Simulation summary

PET-OMat-S (machine-learned potential) run on In3Mg4 [P63/m], (0001) face, 7.9 Å slab finished: surface energy = 0.37 J/m²
DFT-LDA run on AuCu14Zn [Amm2], neutral nitrogen interstitial (N_i), 48-atom simulation cell finished: density of states within about 0.4 eV of the Fermi energy = 0.283 states/eV per atom
HSE06 hybrid DFT run on Al9Ni2 [P21/c], neutral aluminum monovacancy (V_Al) (site 5 of 5), Al-rich environment, 44 atoms per supercell (remark: doubtful: it includes the strain energy of another functional's geometry) finished: E_f = 1.05 eV
r2SCAN meta-GGA run on As2NaO7Sc [C2], neutral arsenic monovacancy (V_As), 33-atom supercell, elemental reference states finished: E_f = 9.25 eV